Computed values

compound; system; theory; remark; result
HCl/Pt(111), clean surface; coverage 0.94 per nm², reacted: split into Cl (on Pt) and H (on Pt), 1 Cl-H bond opened; rev-vdW-DF2; "the same calculation in r2SCAN+rVV10 missed its lab check; other products may be lower"; energy of reactive adsorption from the gas phase, negative for exothermic adsorption -1.02 eV
diffusion of the interstitial O along the Σ3 (112)[1-10] symmetric tilt grain boundary in L12 Al3Sc; -; r²SCAN; not checked against measurements; "energy barrier to migration along [1-10] 1.26 eV; energy barrier to migration along [11-1] 1.70 eV; lowest-direction migration energy relative to bulk 0.67 eV; migration barrier in the easiest direction minus the bulk's, plus the segregation energy -0.56 eV"